Simulation summary

[ωB97M-V//ωB97X-D3(BJ)] gaseous SnF4(py), name: tetrafluoro(pyridine)tin: Sn 5s character of the added electron's orbital in the geometry-optimised anion = 42 %, F 2p character of the added electron's orbital in the geometry-optimised anion = 27 %, Sn 5p character of the added electron's orbital in the geometry-optimised anion = 18 %, portion of the geometry-optimised anion's extra-electron orbital falling outside the shells occupied in the free atoms = 5 %, rms radius of the added electron's orbital at the anion equilibrium geometry = 1.9 angstrom